Simulation summary

Ba2HfPdO6 in Fm-3m by TPSSh => calculated minimum vertical band gap 2.252 eV
AgGaP$_2$Se$_4$S$_2$ in C2, monoclinic by HLE17 (remark: doubtful) => orientationally averaged effective hole mass (harmonic average) 1.403 mₑ
CsAuSe3 in C2/c, +1.2% shear strain between [001] and [010] by DFT-r2SCAN => strain energy per atom 0.059 meV/atom, τ$_{shear}$ 0.045 GPa
FrTl2NbSeS3 in Cm by DFT-r2SCAN => ⟨d$_{NN}$⟩ for S 2.278 Å, ⟨d$_{NN}$⟩ for Se 2.438 Å